{"formula": "wurtzite AlN with compensating vacancies on 2.08% of the cation sites and compensating vacancies on 2.08% of the N sites", "case": "stress-free, Al47N47 cell, uniform polarization reversal through the layered hexagonal structure", "xc": "HSE06 on r2SCAN+rVV10 geometries", "calculated band gap (at the transition state) [eV]": 2.34}
{"formula": "Ti at the coincidence interface of Mo(110) with N-terminated WC-type TaN(0001)", "case": "one solute atom per 1.05 nm², matched at 15:14 surface cells, rotated by 0.4°, TaN strained by 1.4% and -0.7%", "xc": "RPBE", "remark": "the same calculation in r2SCAN missed its lab check; an idealized interface, with no sites tried inside the TaN; the fracture surfaces are metastable", "Rice-Wang change in the work of separation per solute atom (negative if embrittling) (solute on the TaN fracture surface) [eV]": -1.96}
{"formula": "PH₃ adsorbed on the Al/Rh termination of RhAl(110)", "xc": "optB88-vdW//rev-vdW-DF2", "remark": "the same calculation in rev-vdW-DF2 missed its lab check on binding energies", "harmonic free energy of adsorption at 10 Pa (200 °C) [eV]": -0.36, "harmonic free energy of adsorption at 10 Pa (300 °C) [eV]": -0.14, "harmonic free energy of adsorption at 10 Pa (400 °C) [eV]": 0.09}
{"formula": "monoclinic (P21/c) HfO2 with In on 6.25% of the cation sites and compensating vacancies on 1.56% of the O sites", "case": "stress-free, one quasi-random Hf30In2O63 cell", "xc": "r2SCAN+rVV10", "remark": "not checked against measurements", "mean optical permittivity": 4.54}
{"formula": "bond scission of adsorbed CH₃CNHCH₂ that gives CH₃CNHCH* and H* on rhodium (111)", "xc": "RPBE//rev-vdW-DF2", "remark": "not checked against measurements", "reaction energy (each species adsorbed separately) [eV]": -0.31}
{"formula": "SiI2 adsorbed on Ni/Si-terminated NiSi(010) (axes b < a < c)", "xc": "RPBE//rev-vdW-DF2", "remark": "the same calculation in rev-vdW-DF2 missed its lab check on binding energies", "harmonic free energy of adsorption at 10 Pa (200 °C) [eV]": -0.69, "harmonic free energy of adsorption at 10 Pa (300 °C) [eV]": -0.42, "harmonic free energy of adsorption at 10 Pa (400 °C) [eV]": -0.15}
{"formula": "hydroxylated α-Al2O3(0001), with 15.3 bridging OH per nm²", "case": "Ge atom (bonded to 2 H, and to O of the surface) of intact adsorbed GeH2, coverage 0.73 per nm²", "xc": "r2SCAN ΔSCF on r2SCAN+rVV10 geometries", "remark": "not checked against measurements; a 3p hole stands in for the 3d one", "core-level Ge 3d5/2 binding-energy shift (relative to Ge bonded to 2 H in gaseous GeH2) [eV]": -3.53, "initial-state part of the Ge 3d5/2 shift (relative to Ge bonded to 2 H in gaseous GeH2) [eV]": -1.74, "final-state (screening) part of the Ge 3d5/2 shift (relative to Ge bonded to 2 H in gaseous GeH2) [eV]": -1.79}
{"formula": "L10 PtHg", "xc": "r2SCAN + Boltzmann transport with electron-phonon scattering", "remark": "this method missed its lab check", "phonon-limited resistivity at 295 K (along a) [μΩ cm]": 6.14, "phonon-limited resistivity at 295 K (along c) [μΩ cm]": 2.95, "phonon-limited resistivity at 295 K (from the conductivity's mean over directions) [μΩ cm]": 4.51, "electron mean free path at 295 K, as ρλ over the phonon-limited resistivity [nm]": 26.3}
{"formula": "cyclo[CCCH₂CH₂CCCH₂CH](ads) + O(ads) → cyclo[CCCH₂CH₂CCCHCH](ads) + OH(ads) on Ru(0001)", "xc": "harmonic transition-state theory on optB88-vdW//rev-vdW-DF2", "remark": "the same calculation in rev-vdW-DF2 missed its lab check on barriers", "log10 of the forward rate constant in s⁻¹ (200 °C, per site at unit coverages)": -3.0, "log10 of the forward rate constant in s⁻¹ (300 °C, per site at unit coverages)": -0.1, "log10 of the forward rate constant in s⁻¹ (400 °C, per site at unit coverages)": 1.9, "log10 of the backward rate constant in s⁻¹ (300 °C, per site at unit coverages)": 3.0}
{"formula": "interstitial H in a stack of monoclinic HfO2(010) between W(110) electrodes with 5.6 more O per nm²", "case": "1.3 Å from the electrode's outer plane at interface 1, 9.4×10¹³ per cm²", "xc": "hybrid DFT (HSE06)", "remark": "one site in one model; only its sign was checked against measurements", "shift of the electron barrier (positive if the effective work function rises) [eV]": -0.03}
{"formula": "aqueous Si(OH)3-SiH3", "case": "before any attack on the bond shown by the dash", "xc": "ωB97M-V/SMD//B3LYP-D4", "Si-Si Wiberg bond order (bond to the leaving group)": 0.90, "intrinsic atomic orbital charge on the central Si [e]": 1.56, "intrinsic atomic orbital charge on the leaving Si [e]": 0.30, "HOMO energy [eV]": -10.131, "LUMO energy (may be a diffuse state) [eV]": 0.690}
{"formula": "hexagonal gallium mononitride", "case": "P_N defect, charge 0, C3v symmetry, local vibrational mode: the highest of 2, 2-fold degenerate, in a phonon gap", "xc": "PBEsol at r2SCAN's lattice", "remark": "its lab check passed, but had no case like this", "harmonic wavenumber [cm-1]": 466}